Computed values

compound  case  functional  remark  result
Ru(0001) (clean surface)  reaction MoCp2H2 → C10H11Mo* + H* (by C-H scission; MoCp2H2 = bis(cyclopentadienyl)dihydridomolybdenum), cell footprint 1.01 nm², gas pressure set to 10 Pa  transition-state theory on optB88-vdW//r²SCAN+rVV10  r2SCAN+rVV10 missed its lab check on sticking probabilities; crowded by its periodic images  common logarithm of the rate coefficient for the reverse process (per second) at 250 °C 7.9; log10 γ (γ = reaction probability per collision) at 250 °C 0.0
Al<sub>2</sub>O<sub>3</sub>(0001) (α phase, clean surface)  surface O atom (bonded to 3 Al, and to Ti of the adsorbate; 0.1 Å below the adsorbate-free surface's top heavy atom; one of 3 alike) beside intact adsorbed Ti(OiPr)4, areal coverage of 0.73 per square nanometer  HSE06 ΔSCF on r²SCAN+rVV10 geometries  its lab check passed, but had no case like this  O 1s BE (vs. E<sub>vac</sub> of the adsorbate-free surface, one-point calibration to experiment) 535.64 eV; O 1s chemical shift referenced to the substrate's own O 1s line 0.40 eV